Computed values

According to r2SCAN+rVV10 with HSE06 band edges, I4/m Nb5Se4(110) on I4/mmm Li2CN2(100) (remark: this method failed a lab check: a barrier's change between two metals on one substrate) has an electron Schottky barrier of 2.22 eV and a hole Schottky barrier of 2.69 eV. At the r2SCAN+rVV10 with HSE06 band edges level, Pm-3m SrTl(110) on F-43m TiNiSn(110), fit 2 (remark: this method failed a lab check: a barrier's change between two metals on one substrate) shows an electron Schottky barrier of 0.0366 eV and a hole Schottky barrier of 0.559 eV.